Calculations on the (110) surface plane of Cu2Sc [I4/mmm] with RPBE yield a dissociative adsorption barrier of gas-phase NH3 (RPBE) of 0.29 eV, a dissociation barrier of adsorbed NH3 (RPBE) of 1.11 eV, a RPBE transition-state energy for NH3 dissociation of 0.29 eV, a RPBE molecular adsorption energy of NH3 of -0.82 eV and an E_ads(dissociated NH3, adjacent fragments, RPBE) of -0.91 eV.